Simulation summary

Task: estimate the GAM result for a neutral Sn interstitial in Sn3Ge2 in I-4m2 (30-atom cell, Sn-rich) (remark: doubtful: it includes the strain energy of another functional's geometry).
Answer: E_f 3.04 eV

Task: estimate the r2SCAN+D3(BJ) result for Ag2SnS2Se in Cmc21.
Answer: E_form -0.33 eV per atom

Task: estimate the r²SCAN result for the (110) surface plane of Nb3MoRu2 in P4/mmm, tetragonal (6.7-Å-thick slab).
Answer: surface energy γ 2.52 J m⁻²

Task: estimate the HSE result for the (001) surface plane of CrNi2 in I4/mmm, tetragonal (10.7-Å-thick slab) (remark: doubtful: it includes the strain energy of another functional's geometry).
Answer: surface energy γ 2.18 J m⁻²

Q: What does HSE give for In incorporated on the Al sublattice (site 1 of 3) in Rh6NiAl5 in Cmmm, orthorhombic (sublattice concentration 1/15)?
A: The electronic density of states near the Fermi level (within about 0.4 eV) is 0.140 states/eV per atom, the spin polarization ratio near the Fermi energy is -10.07 %, the net spin magnetization integrated over the cell is 5.425 Bohr magnetons and the maximum spin magnetic moment on a single atom is 1.412 Bohr magnetons.

Q: What does TM give for a neutral Mg-site vacancy in MgTi2C in P63/mmc, hexagonal (32-atom supercell, referenced to the pure elements) (remark: doubtful: it includes the strain energy of another functional's geometry)?
A: The E_f is 2.03 eV.

Task: estimate the GGA-PBEsol result for Cu substituting for Mn (site 3 of 3) in La2Mn3RhP4 in P-4m2 (1 in 9).
Answer: substitution energy 0.82 eV

Q: What does r²SCAN give for the (110) surface plane of Ta3V2C5 in I4/mmm, tetragonal (8.7-Å-thick slab)?
A: The mean nearest-neighbor separation is 2.067 Å, the slab thickness d between the centres of the outermost atoms is 6.677 Å and the smallest interatomic separation is 1.932 Å.